Compound & Symmetry & Theory & Remark & Mixing enthalpy with respect to P63/mmc IrAl3 and P63/mmc RhAl3 [meV atom⁻¹] \\
\hline
Ir3RhAl12 & Imm2 & DFT (LDA) & doubtful: it includes the strain energy of another functional's geometry & 1.805 \\